DFT results

alpha-GeSe, Ni<sub>Ge</sub> center | HSE06 hybrid DFT (remark: this method missed its lab check on levels) | 0–0 transition energy for electron capture starting from charge state 0: 0.75 eV | relaxation energy for electron capture in charge state 0: 0.21 eV | mean energy of the phonons coupled to electron capture by a center of charge 0: 17 meV | HR factor S, lower limit (e⁻ capture, charge state 0): 12.4 | classical activation energy for non-radiative electron capture by a centre of charge 0: 0.33 eV | peak photon energy emitted if electron capture by the 0 charge state is radiative: 0.54 eV
4H-SiC (P6<sub>3</sub>mc, no. 186), Al<sub>C</sub> center, most favourable atomic arrangement for each defect charge | DD-r²SCAN (remark: the same atoms are lower as another defect; the spin is unsure; not checked against measurements) | relaxation volume for q = +1, E<sub>F</sub> at the VBM: 17.0 Å^3 | relaxation volume in charge state +1 with the Fermi level at the conduction band minimum: 17.5 Å^3 | strain derivative of the defect formation energy, dE_f/dε, for biaxial tension in the (001) plane, q = +1, E<sub>F</sub> at the VBM: -384 meV/% | rate of change of formation energy with axial tensile strain, stress applied along [100] only, charge +1, electron chemical potential at the valence band maximum: -153 meV/%
non-crystalline InGaZnO<sub>4</sub> formed by cooling at 270 kelvin per picosecond, O atom (bonded to 2 Ga and 1 Zn; 2.39 Å from the defect) at an O vacancy (charge +2; the missing O was bonded to 2 In and 2 Zn; nearest metals In at 2.4 Å, Zn at 2.4 Å, In at 2.4 Å, Zn at 2.5 Å and Zn at 3.2 Å) | LAK on r²SCAN geometries (remark: such values missed their lab check; a learned potential made the glass) | ¹⁷O QCC (C_Q): 4.19 MHz
Ta-site Cu in amorphous Ta<sub>4</sub>N<sub>5</sub>, site average | r2SCAN meta-GGA (remark: a learned potential made the glass) | Cu Bader charge: 0.43 e | V<sub>B</sub>(Cu): 12.5 Å^3 | magnetic moment on Cu: 0.0 Bohr magnetons | shortest interatomic distance from Cu: 1.97 angstrom
one V adatom on freestanding monolayer h-BN with a ring vacancy of six atoms whose 6 edge atoms each bear one H | r²SCAN+rVV10 (remark: this method missed its lab check) | E<sub>sheet</sub> + E<sub>free</sub> atom − E<sub>sheet</sub>+atom at the most stable site: 0.81 eV | energy at the top of the pass-through barrier, relative to the atom far from the sheet: -0.23 eV | adsorption energy at the most stable site relative to bulk V, negative if more stable than the bulk: 4.10 eV | energy of the penetration transition state referenced to bulk V: 4.68 eV | lowest-energy-site energy with respect to an adatom on the pristine monolayer: -0.14 eV | energy of the penetration transition state referenced to the adatom on the pristine sheet: 0.43 eV
one Au adatom on Cl/Si(100)-(2×1) with Cl–Si–Si–Cl dimers | transition-state theory on rev-vdW-DF2 with r²SCAN+rVV10's prefactor (remark: the same calculation in r2SCAN+rVV10 missed its lab check on barriers; it lies within the top layers, so is no ordinary adatom; only a scale, as the barrier is under 3 kT) | hopping rate per path in the easiest direction at 400 °C: 5.3e+10 s⁻¹
I-covered RuAl(110) at a coverage of 8.0 I atoms/nm², starting from the clean surface, reaction I(g) → I(surface), 1.00 nm² supercell | r²SCAN+rVV10 (remark: this method missed its lab check; r2SCAN+rVV10's magnetism here may be an artefact) | integral reaction energy at this coverage, averaged from zero coverage: -2.92 eV
Pca2₁ Hf<sub>0.5</sub>Zr<sub>0.5</sub>O<sub>2</sub> with 9.38% Ni on cation sites, compensated by vacancies on 4.69% of O sites, zero external stress, single Zr<sub>15</sub>Hf<sub>14</sub>Ni<sub>3</sub>O<sub>61</sub> SQS cell, lowest-lying free (unconstrained) switching path found, 32-f.u. cell | HSE06 on r²SCAN+rVV10 geometries (remark: not checked against measurements) | energy barrier to polarisation reversal, ΔE<sub>b</sub>: 51.3 meV per formula unit
Gd-doped, O-deficient tetragonal Hf<sub>0.5</sub>Zr<sub>0.5</sub>O<sub>2</sub> (P42/nmc) with Gd on 6.25% of cation sites and compensating vacancies on 1.56% of O sites, film constrained in plane to the (111) net of the polar phase, biaxially strained by +3%, own lowest-energy orientation, alloy modeled by one Hf<sub>15</sub>Zr<sub>15</sub>Gd<sub>2</sub>O<sub>63</sub> SQS | r²SCAN+rVV10 (remark: this method missed its lab check; the tetragonal cell is distorted, and is tetragonal only on average) | energy relative to the polar orthorhombic Pca2_1 film: -5.0 meV per formula unit
gaseous ZrCpF2, name: (cyclopentadienyl)difluorozirconium | binary-encounter-Bethe (BEB) theory on Hartree-Fock orbitals with an ωB97M-V threshold (remark: not checked against measurements; Hartree-Fock's electronic state may differ from DFT's) | total electron impact ionisation cross-section at 50 eV: 14.4 Å² | total electron impact ionisation cross-section at 70 eV: 15.7 Å² | total electron impact ionisation cross-section at 100 eV: 15.7 Å² | total electron impact ionisation cross-section at 200 eV: 13.0 Å² | total electron impact ionisation cross-section at 500 eV: 7.95 Å² | total electron impact ionisation cross-section at 1000 eV: 4.91 Å²
perovskite SrTiO3 with 1 Ta for Ti and 1 N for O in 8 formula units, lowest arrangement found, stress-free, space group P1, pseudocubic axes a ≤ b ≤ c | PBEsol on r²SCAN+rVV10 geometries (remark: this method missed its lab check) | electronic contribution to the permittivity along a: 6.19 | clamped-ion permittivity along the b axis: 6.17 | ε<sub>∞</sub> (E ∥ c): 6.46
the gas-phase dissociative electron attachment e⁻ + RuOCl2 → RuCl2⁻ + O | B2GP-PLYP-D3(BJ)//ωB97X-D3(BJ) (remark: not checked against measurements; a ground state's spin is unsure) | 0 K thermochemical limit for the reaction: 2.03 eV